Calculated properties

formula, space group, functional, remark, result
Cs4SmTb3Se8, R-3m, r2SCAN+rVV10 shifted to the HSE06 gap, 4f levels left out, computed absorption onset energy minus bandgap 0.64 eV; direct absorption edge (α = 10 μm⁻¹) 3.30 eV; coefficient of direct absorption for 589 nm light 0.00 per μm; ideal solar cell efficiency for a 0.5 μm thick absorber with direct absorption only 2.4 %
NaYO₂, R3̄m, r2SCAN shifted to the HSE06 gap, -, direct absorption edge (α = 1 μm⁻¹) 6.06 eV; computed absorption onset energy minus bandgap 0.04 eV; direct absorption edge (α = 10 μm⁻¹) 6.37 eV; coefficient of direct absorption for 589 nm light 0.00 per μm; ideal solar cell efficiency for a 0.5 μm thick absorber with direct absorption only 0.0 %
K2AuOH, P21/m, r²SCAN, -, hull distance 30 meV/atom; cohesion energy 3.03 eV per atom; mass density 4.19 g/cc; SOC-corrected formation energy -0.942 eV per atom
FeRhAs6, C2/m, r²SCAN, -, volume 18.5 Å³/atom